Crystal & Symmetry & Theory & Volume [Å³ per atom] \\
\hline
HfRh5Ge & P4/mmm, no. 123 & DFT-r2SCAN & 15 \\
KRaBP2O8 & Cc, no. 9 & DFT-r2SCAN & 15 \\
BiSb & R-3m & r²SCAN+rVV10 & 33 \\
Y3Ni7Si2 & R-3m, no. 166 & DFT-r2SCAN & 14 \\
Rb5EuMo4O16 & P2/m & DFT-r2SCAN & 18 \\
Fe3Ni2Pd & Cmmm & DFT-r2SCAN & 12 \\
Sr2NiSi3 & Pmm2, no. 25 & DFT-r2SCAN & 22 \\
NaTlS3 & Cm, no. 8 & r²SCAN+rVV10 & 25 \\
C16H16N6O12 & P-1 & r²SCAN+rVV10 & 10 \\
Sr8Pd5Pt & I-4, no. 82 & DFT-r2SCAN & 29 \\
Ba8Ag2Ge & Cm, no. 8 & DFT-r2SCAN & 49 \\
CeFe4B4 & P42/n, no. 86 & DFT-r2SCAN & 11 \\